Calculated properties

formula, symmetry, functional, result
Ag4P3Se4, P-1, DFT-r2SCAN, elastic constant (C24) -3.6 GPa; elastic constant (C25) -3.1 GPa; elastic constant (C26) 2.8 GPa; elastic constant (C34) -6.4 GPa; elastic constant (C35) -8.0 GPa; elastic constant (C36) -0.6 GPa
Pt2VS6, P-1, r2SCAN+rVV10, elastic constant (C45) -10.5 GPa; elastic constant (C46) -3.1 GPa; elastic constant (C56) 3.8 GPa